Formula; Space group; Case; Method; Electronic density of states near the Fermi level (within about 0.4 eV) [states/eV per atom]
NiIn₂Te₄; I-4; neutral missing indium atom (site 2 of 2), 35-atom supercell; EV93; 0.758